{"compound": "calcium cadmium vanadium oxide (CaCdV2O7)", "space_group": "C2, #5", "method": "DFT (LDA)", "remark": "doubtful: it includes the strain energy of another functional's geometry", "E_mix (ref. Cd2V2O7 and Ca2V2O7, both C2/m) [meV per atom]": 2.721}